Computed values

At the PBEsol level, a Cu(Mn) center in MnSe (manganese selenide) (I4̄m2, tetragonal) (1 in 16) shows a substitution energy of 0.55 eV.
When CuGaSe2 (I-42d) is measured, the electron affinity is 4 eV. At the HSEsol level, chalcopyrite copper gallium diselenide(110) (7.9 Å film) shows an electron affinity of 3.86 eV.
At the HSE06 level, Cu₂SiS₂Se(010) (Imm2, orthorhombic) (16.5 Å film) shows a mean distance to the nearest neighbour of 2.194 Å, a distance between the film's outermost nuclei of 14.85 Å and a shortest distance between two atoms of 2.073 Å.
According to rVV10, a sheet of HfZr2S3Se3 (R3) (3 layers) (remark: doubtful) has an electron affinity of 5.31 eV.
At the r2SCAN level, Na₃LiPtO₄ (Cm, monoclinic) (remark: doubtful: a missing or small moment may come from starting with too little spin, or none) shows a density of states within about 0.4 eV of the Fermi level of 0.729 states/eV per atom.
At the r2SCAN level, Pb substituting for Sn in SnHgS2 (P-3m1) (1 in 9) shows a substitution energy of 1.23 eV.
At the r2SCAN level, a Mg(Se) (q = 0) center (site 2 of 2) in MgMnSe₂O₈ (I4̄m2, tetragonal) (36-atom cell) (remark: doubtful: two programs disagree under PBEsol) shows a largest spin moment on one atom of 4.557 μB.
According to PBEsol, a Cu(Pd) center (next to 1 Te) in Pd₁₃Te₃ (Fd3̄m, cubic) (1 in 26) has a substitution energy of 0.30 eV.